First-principles data

According to transition-state theory on r²SCAN+rVV10, MoF6 adsorbed on Ru(0001) slab carrying a complete H adlayer in the fcc hollows (1.01 nm² cell, gas at 10 Pa) (remark: not checked against measurements; a structure isn't fully relaxed; another reaction may be faster) has a log10 of the equilibrium fractional coverage by the intact molecule at 250 °C, ignoring reactions of -6.0.